r²SCAN+rVV10 predicts that Mo(CO)6 on mono-Cl-terminated Si(100)-(2×1), both dimer atoms carrying one Cl each (associative (non-dissociative) adsorption at 0.85 nm⁻²) has a shortest nonbonded O···Cl distance between adsorbate O and surface Cl of 3.31 Å. r²SCAN+rVV10 gives CO2 adsorbed on Si0.5Ge0.5(100)-(2×1), with one Cl on each dimer atom (coverage 0.82 per nm², intact) (remark: one random arrangement of the alloy) a shortest nonbonded O···Cl distance between adsorbate O and surface Cl of 3.28 Å and a maximum change in C–O bond length upon adsorption of 0.001 Å.